Computed values

[DFT-r2SCAN] hexagonal niobium disilicide: rms displacement at 298 K (Nb, c) = 0.048 Å, rms displacement at 298 K (Nb, perpendicular to c) = 0.048 Å, rms displacement at 298 K (Si, c) = 0.061 Å, rms displacement at 298 K (Si, perpendicular to c) = 0.067 Å
[r2SCAN+SOC] VMn2Zn (P4/mmm): orbital moments (spins along c, Mn) = 0.008 μB, orbital moments (spins along a, Mn) = 0.006 μB